Computed values

When a (100) slab of orthorhombic CuSe₂ (copper diselenide) in Pnnm (5.0 Å film) is calculated with optB88-vdW, the work function is 5.2 eV.
We ran PBEsol on the tetragonal TiCo₂Al₂(110) surface in I4mm (7.9 Å film) and found that its work function is 4.6 eV.